## Zr_Al at the Σ5 (310)[001] STGB of CsCl-type RhAl, one solute per 0.84 nm² of GB, occupying the Al site that is most compressed
DFT-r2SCAN results
remark: not checked against measurements
segregation energy from a substitutional site in bulk RhAl (negative if bound): -0.43 eV